DFT results

Experiment gives Bi2Te3 (R-3m) an electron affinity of 5.2 eV.
Q: What does PBE+D3(BJ) give for a two-dimensional crystal of bismuth telluride (Bi₂Te₃) (space group R3̄m) (1 layer)?
A: The electron affinity is 4.31 eV.

Task: estimate the HSE06 result for a Mg₂CdHg₂S₂Te₃(010) slab (space group Cm) (4.4 Å film).
Answer: electron affinity 3.25 eV

Task: estimate the r2SCAN result for the (010) surface of GaAl4AsSb4 (space group P1) (6.5 Å film).
Answer: electron affinity 4.83 eV

Q: What does HSE06 give for the (11-20) surface of ScAlN2 (space group P3m1) (10.0 Å film)?
A: The electron affinity is 1.75 eV.

Q: What does PBE+D3(BJ) give for a Ga₆PAs₅(010) slab (space group Cm) (18.2 Å film)?
A: The electron affinity is 4.09 eV.

Task: estimate the PBEsol result for an ordered GaAs₀.₇₅Sb₀.₂₅(010) slab (space group Cm) (6.1 Å film).
Answer: electron affinity 4.54 eV

Q: What does PBE+D3 give for a two-dimensional crystal of gamma-zinc chloride (2 layers)?
A: The electron affinity is 3.62 eV.

In experiments on AlSb (zincblende, F-43m), the electron affinity is 3.65 eV.
Q: What does WC give for a wurtzite aluminum antimonide(112̄0) slab (13.1 Å film)?
A: The electron affinity is 3.73 eV.